Simulation summary

## InAl3P2As2 [Fmm2]
PET-OMat-S (machine-learned potential) results
V/N: 23.4 Å³/atom

## Sr$_2$Ca$_2$As$_2$O [Imm2]
PBEsol results
V/N: 24.5 Å³/atom